Task: estimate the DFT-r2SCAN result for a (10-10) film of YPt2Sn (about 12 Å thick, with Ni for the outermost Pt).
Answer: workfunction 3.42 eV

Q: What does DFT-r2SCAN give for the (001) surface of Pd5Te2 (space group C2/m) (11.8 Å film) (remark: doubtful: a label or description may not fit the structure that was computed)?
A: The workfunction is 4.60 eV.

Task: estimate the DFT-HSE06 result for a (10-10)-oriented surface of rhombohedral Po (12.4 Å film) (remark: doubtful).
Answer: workfunction 4.26 eV

Q: What does rVV10 give for a 2D slab of ordered Hf0.6Ti0.4Se2 (space group C2/m) (2 layers)?
A: The workfunction is 5.48 eV.

Q: What does HSE12s give for a (001)-oriented surface of Pd2In (space group Pnma) (4.1 Å film)?
A: The workfunction is 4.43 eV.

Q: What does DFT (LDA) give for a (111)-oriented surface of Y3Al (space group Pm-3m) (10.9 Å film)?
A: The workfunction is 3.58 eV.

Q: What does DFT-HSE06 give for a (001)-oriented surface of BaAg2AlSe4 (space group I222) (12.0 Å film)?
A: The workfunction is 5.97 eV.

Q: What does DFT-HSE06 give for a (10-10)-oriented surface of Nb2IrAl3 (space group P63/mmc) (8.9 Å film)?
A: The workfunction is 3.92 eV.

Q: What does MS0 give for a (100)-oriented surface of CaRh2GeP (space group I4mm) (10.1 Å film)?
A: The workfunction is 3.98 eV.

Task: estimate the DFT-PBEsol result for a (110)-oriented surface of NiAu2Zn (space group P4mm) (8.1 Å film).
Answer: workfunction 4.97 eV

Q: What does HISS give for the (100) surface of LaPtGa3 (space group I4mm) (8.7 Å film)?
A: The workfunction is 4.01 eV.

Task: estimate the DFT-PBEsol result for a (010)-oriented surface of Ti4TaMn (space group C2/m) (6.6 Å film).
Answer: workfunction 4.53 eV